Calculated properties

According to DFT (r2SCAN), Ca2BiIrO6 [P2_1/c, monoclinic] has an elastic tensor component C11 of 189 GPa, an elastic tensor component C12 of 129 GPa, an elastic tensor component C13 of 83.4 GPa, an elastic tensor component C22 of 238 GPa, an elastic tensor component C23 of 84.1 GPa and an elastic tensor component C33 of 208 GPa.

According to r2SCAN+rVV10, Ba2(C2O4)2·7H2O [C2/c] has an elastic tensor component C44 of 12.2 GPa, an elastic tensor component C55 of 16.7 GPa, an elastic tensor component C66 of 11.4 GPa, an elastic tensor component C15 of 2.5 GPa, an elastic tensor component C25 of -4.5 GPa and an elastic tensor component C35 of 3.9 GPa.

At the DFT (r2SCAN) level, TiFeCoGa [F-43m, cubic] shows an elastic tensor component C11 of 378 GPa, an elastic tensor component C12 of 132 GPa and an elastic tensor component C44 of 147 GPa.

According to DFT (r2SCAN), Ti4NbIr [C2/m, monoclinic] has an elastic tensor component C46 of -4.8 GPa.

At the r2SCAN+rVV10 level, Mg2MnTe3 [Cc, monoclinic] shows an elastic tensor component C44 of 11.0 GPa, an elastic tensor component C55 of 11.0 GPa, an elastic tensor component C66 of 14.4 GPa, an elastic tensor component C15 of 4.8 GPa, an elastic tensor component C25 of -4.7 GPa and an elastic tensor component C35 of 0.1 GPa.

According to r2SCAN+rVV10, Cu2HgSiTe3Se [Cm] has an elastic tensor component C11 of 93.7 GPa, an elastic tensor component C12 of 30.4 GPa, an elastic tensor component C13 of 50.5 GPa, an elastic tensor component C22 of 102 GPa, an elastic tensor component C23 of 49.7 GPa and an elastic tensor component C33 of 75.8 GPa.

At the DFT (r2SCAN) level, ScNiIn2 [Cmcm, orthorhombic] shows an elastic tensor component C11 of 141 GPa, an elastic tensor component C12 of 57.1 GPa, an elastic tensor component C13 of 98.1 GPa, an elastic tensor component C22 of 160 GPa, an elastic tensor component C23 of 67.5 GPa and an elastic tensor component C33 of 131 GPa.

At the r2SCAN+rVV10 level, Zn2P2S6 [P-1, triclinic] shows an elastic tensor component C24 of 1.0 GPa, an elastic tensor component C25 of 1.7 GPa, an elastic tensor component C26 of -2.3 GPa, an elastic tensor component C34 of 1.3 GPa, an elastic tensor component C35 of 1.9 GPa and an elastic tensor component C36 of 2.5 GPa.

At the DFT (r2SCAN) level, Sr2Pd2Sn3 [C2/m, monoclinic] shows an elastic tensor component C44 of 40.2 GPa, an elastic tensor component C55 of 20.5 GPa, an elastic tensor component C66 of 21.1 GPa, an elastic tensor component C15 of 6.2 GPa, an elastic tensor component C25 of -0.4 GPa and an elastic tensor component C35 of 9.0 GPa.

According to DFT (r2SCAN), Y5GaAl2 [I4/mcm, tetragonal] has an elastic tensor component C11 of 111 GPa, an elastic tensor component C12 of 29.5 GPa, an elastic tensor component C13 of 43.4 GPa, an elastic tensor component C33 of 65.2 GPa, an elastic tensor component C44 of 44.0 GPa and an elastic tensor component C66 of 40.7 GPa.

According to r2SCAN+rVV10, C16H12CoN2O4 [Cc, monoclinic] has an elastic tensor component C11 of 15.9 GPa, an elastic tensor component C12 of 17.4 GPa, an elastic tensor component C13 of 21.0 GPa, an elastic tensor component C22 of 28.8 GPa, an elastic tensor component C23 of 30.0 GPa and an elastic tensor component C33 of 85.3 GPa.

According to r2SCAN+U, SrMgCo(PO4)2 [P-1] has an elastic tensor component C24 of 4.0 GPa, an elastic tensor component C25 of 6.3 GPa, an elastic tensor component C26 of 5.6 GPa, an elastic tensor component C34 of 3.9 GPa, an elastic tensor component C35 of 10.7 GPa and an elastic tensor component C36 of 1.3 GPa.

According to r2SCAN+rVV10, C12H14N6O [Cc] has an elastic tensor component C46 of -1.4 GPa.

At the r2SCAN+U+rVV10 level, AgCrF6 [P-1] shows an elastic tensor component C44 of 21.6 GPa, an elastic tensor component C55 of 38.2 GPa, an elastic tensor component C66 of 21.2 GPa, an elastic tensor component C14 of -13.8 GPa, an elastic tensor component C15 of 14.5 GPa and an elastic tensor component C16 of 0.2 GPa.

According to DFT (r2SCAN), IrPt2Zn6 [C2/m] has an elastic tensor component C11 of 234 GPa, an elastic tensor component C12 of 143 GPa, an elastic tensor component C13 of 93.0 GPa, an elastic tensor component C22 of 224 GPa, an elastic tensor component C23 of 107 GPa and an elastic tensor component C33 of 213 GPa.

At the DFT (r2SCAN) level, Sc3Ta2C4 [C2/m, monoclinic] shows an elastic tensor component C46 of 19.8 GPa.